Compound & Space group & Functional & Remark & E$_{form}$ [eV per atom] \\
\hline
Co2P2S3Se3 & R3 & SCAN & doubtful: it includes the strain energy of another functional's geometry & -0.28 \\
ZrHf$_7$Si$_8$ & Pmmm, #47 & GGA-PBEsol & - & -0.55 \\